Computed values

Compound, Case, Theory, Remark, ΔE_seg from a bulk Mo interstitial site (negative = attractive) [eV]
O at the [1-10] Σ11 (332) symmetric tilt grain boundary in bcc Mo, "substituting on the most compressed Mo site, one solute atom per 0.93 nm²", r²SCAN, this method missed its lab check; the solute relaxes over 1 Å off that site, -1.03